First-principles data

At the r2SCAN level, Ta₃Nb₂Ag (P4/mmm) shows an electronic DOS in a window of about ±0.2 eV centered on the Fermi energy of 0.912 states/eV per atom, an orientationally averaged unscreened plasma frequency of 5.272 eV, an in-plane Drude plasma frequency of 5.845 eV, a c-axis Drude plasma frequency of 3.880 eV, a direction-averaged ρλ of 8.872 10⁻¹⁶ Ω m² and an ab-plane ρ × λ of 7.281 10⁻¹⁶ Ω m².
At the AM05 level, TaNbWMo (F4̄3m) shows an electronic DOS in a window of about ±0.2 eV centered on the Fermi energy of 0.599 states/eV per atom and a mean Fermi velocity ⟨v_F⟩ of 7.784 10⁵ m/s.